Computed values

formula & space group & system & method & remark & result & observed \\
\hline
Ba2ZnP2 & Ibam & - & G0W0 with spin-orbit coupling & - & calculated electronic band gap 1.42 eV & - \\
As2 Cd1 Sn2 & R-3m & - & r²SCAN+rVV10 & with spin-orbit coupling & energy relative to competing phases 43 meV/atom & - \\
Ba2 I1 P1 & R-3m & - & r2SCAN & - & bulk modulus B0 28 GPa & - \\
InGa15Ge8S8 & C2 & (011) surface & r2SCAN & - & specific surface energy 0.70 J m⁻² & - \\
Ge1 Hg2 O4 & Pnma & - & r2SCAN & - & calculated density 7.52 g/cm^3; energy relative to competing phases 98 meV/atom; cohesion energy 3.22 eV per atom & - \\
Al3 Ge3 Y1 & R-3 & - & r²SCAN+rVV10 & - & net spin moment 0.00 Bohr magnetons per atom & - \\
UPt3 & Pm-3m & - & r2SCAN & - & calculated density 19.10 g/cm^3; energy relative to competing phases 11 meV/atom; cohesion energy 6.50 eV per atom; DOS at the Fermi level 1.03 per eV per atom & UPt3 (DO19 type, P63/mmc): density 19.43 g/cm³ (X-ray density, X-ray diffraction) \\
titanium tritelluride (TiTe3) & P21/m & (1 0 -2) surface & optB86b-vdW & - & specific surface energy 0.31 J m⁻² & - \\
Fe2 Ta1 & P63/mmc & - & r2SCAN & - & largest atomic magnetic moment 2.55 Bohr magnetons; μ_0M_s 1.24 T; modulus of the electron spin polarization P(EF) 36 %; energy gain of the FM state over the most stable alternative spin configuration 43 meV per magnetic atom & - \\
Hf3 Mg1 N1 & Pm-3m & - & r2SCAN & - & bulk modulus B0 144 GPa & - \\
Hg1 Na2 Si1 Te4 & I-42m & substitutional Sb impurity at the Te site & the study of a defect (r²SCAN+rVV10, along one configuration coordinate) & - & defect Huang-Rhys factor S 18.1; room-temperature spectral width of the acceptor emission 0.30 eV & - \\
Hf1 Se4 Sn2 (0001) & R-3m & - & r²SCAN+rVV10 & - & specific surface energy 0.13 J m⁻² & - \\
Ce1 Pd2 Sn2 & P21/m & - & r2SCAN & - & ΔHf -0.80 eV per atom & - \\
Al1 Dy1 Fe2 (10-10) & P-3m1 & - & RPBE & - & RPBE adsorption energy of N -1.67 eV & - \\
Ag2 Si1 Te4 Zn1 & I-4 & - & r2SCAN & - & calculated density 5.69 g/cm^3; energy relative to competing phases -7 meV/atom; cohesion energy 2.85 eV per atom & - \\
Bi2 O6 Te1 & Cmce & - & r²SCAN+rVV10 & - & calculated density 8.94 g/cm^3; energy relative to competing phases 10 meV/atom; cohesion energy 4.06 eV per atom & - \\
strontium selenite (SrSeO3) & P21/m & - & optB86b-vdW & - & net spin moment 0.00 Bohr magnetons per atom & - \\
Cu32 Ga15 Pd1 Sc16 & Im-3m & - & r2SCAN & - & net spin moment 0.00 Bohr magnetons per atom & - \\
Hg1 Na2 Se4 Si1 & I-42m & - & r²SCAN+rVV10 & - & ΔHf -0.79 eV per atom & - \\
beta-gallium(III) selenide & - & Cu in an interstitial position & r2SCAN & may include the filling of a band & binding energy of a single interstitial Cu atom -1.04 eV & - \\
As1 Pd6 Sr2 & Immm & spin polarisation off & r2SCAN & - & calculated density 8.54 g/cm^3; cohesion energy 4.11 eV per atom; DOS at the Fermi level 0.488 per eV per atom & - \\
In1 S3 Sm1 & Pmc21 & - & r²SCAN+rVV10 & - & shear modulus μ 33 GPa; elastic modulus 86 GPa & - \\
Li2 Mn3 O10 Si3 & C2/c & neutral vacant O site & r²SCANh & - & vacancy-induced Δμ_tot 0.00 Bohr magnetons & - \\
IrPt3Al2 & Pmma & interstitial B & r2SCAN & - & binding energy of a single interstitial B atom -0.36 eV; change in cell volume induced by one extra boron atom 11.8 Å³; Δμ_tot of the cell upon incorporation of a single B atom 0.00 Bohr magnetons & - \\